## OsO₂ (P4₂/mnm, no. 136)
r2SCAN results
ρλ product along [001]: 19.92 10⁻¹⁶ Ω m²

## LaRu2SiP (I4mm)
r2SCAN results
ρλ product along [001]: 10.09 10⁻¹⁶ Ω m²

## Mo₂Ru (I4/mmm, no. 139), lattice fixed to that of Ta₂Ru
BEEF-vdW results
remark: doubtful
ρλ product along [001]: 6.853 10⁻¹⁶ Ω m²

## KIn₄ (I4/mmm, no. 139)
PBEsol results
ρλ product along [001]: 51.80 10⁻¹⁶ Ω m²

## AlZr3Ti2 (P4/mmm)
r2SCAN results
ρλ product along [001]: 16.54 10⁻¹⁶ Ω m²

## Sc₂NiZn₃ (R-3m, no. 166)
r2SCAN results
ρλ product along [001]: 11.46 10⁻¹⁶ Ω m²

## NbZn₂Al₃ (P4/mmm, no. 123)
r2SCAN results
ρλ product along [001]: 13.48 10⁻¹⁶ Ω m²

## HfMoWC2 (R3m), on the lattice of HfTiWC2
r2SCAN results
ρλ product along [001]: 7.962 10⁻¹⁶ Ω m²

## Hf₂NbCN₂ (I4/mmm, no. 139)
r2SCAN results
ρλ product along [001]: 31.43 10⁻¹⁶ Ω m²

## NbPd (P4/nmm, no. 129)
PBEsol results
ρλ product along [001]: 14.46 10⁻¹⁶ Ω m²

## Ba₃InO (Pm-3m, no. 221), under biaxial strain of +3% in the (001) plane
PBEsol results
ρλ product along [001]: 17.94 10⁻¹⁶ Ω m²
total energy per atom referenced to zero strain: 8.962 meV per atom
average of the two in-plane principal stresses (tension taken as positive): 1.399 GPa

## LaMgAg₂In₂ (P-3m1, no. 164), lattice fixed to that of SrMgAg₂In₂
r2SCAN results
ρλ product along [001]: 17.88 10⁻¹⁶ Ω m²

## trigonal BaSi₂, external pressure of 4 GPa
r2SCAN results
ρλ product along [001]: 28.45 10⁻¹⁶ Ω m²

## ordered Ni₂Ge₀.₅Si₀.₅ (P4mm, no. 99)
PBEsol results
ρλ product along [001]: 32.39 10⁻¹⁶ Ω m²

## hcp Sc (P6₃/mmc, no. 194)
PBEsol results
ρλ product along [001]: 5.054 10⁻¹⁶ Ω m²

## PdCu5 (P-62m), on the lattice of PdZn5
r2SCAN results
ρλ product along [001]: 9.508 10⁻¹⁶ Ω m²

## MgTiZr₂C (P4/mmm, no. 123)
r2SCAN results
ρλ product along [001]: 14.84 10⁻¹⁶ Ω m²

## YIrCoSi₂ (I-4m2, no. 119)
r2SCAN results
ρλ product along [001]: 11.98 10⁻¹⁶ Ω m²

## LaSc₂S₃ (P-3m1, no. 164)
r2SCAN results
ρλ product along [001]: 11.06 10⁻¹⁶ Ω m²

## SrYSi (I4/mmm, no. 139), lattice fixed to that of SrYGa
PBEsol results
ρλ product along [001]: 30.59 10⁻¹⁶ Ω m²

## SrZnAg (P-6m2, no. 187)
PBEsol results
remark: doubtful
ρλ product along [001]: 19.15 10⁻¹⁶ Ω m²

## ScZrN (P-6m2, no. 187)
r2SCAN results
ρλ product along [001]: 55.48 10⁻¹⁶ Ω m²

## Ag4CuSi (P4/mmm)
r2SCAN results
ρλ product along [001]: 13.79 10⁻¹⁶ Ω m²

## Zr₂Al (I4/mcm, no. 140)
r2SCAN results
ρλ product along [001]: 9.630 10⁻¹⁶ Ω m²